Calculated properties

[r2SCAN+rVV10] monoclinic SnGe₇Se₇Te in #6, neutral antisite germanium on the selenium sublattice (site 2 of 7), 32-atom simulation cell, with respect to the elemental phases: defect formation energy = 2.18 eV